DFT results

* ZnF<sub>2</sub> on Mo(110): rev-vdW-DF2 (remark: an adsorbate has partly split; some starts fell apart, so it may be short-lived) closest Zn(ads)–Mo(surf) contact 2.64 Å, closest F(ads)–Mo(surf) contact 2.00 Å, maximum Zn-F bond length within the adsorbate 2.27 Å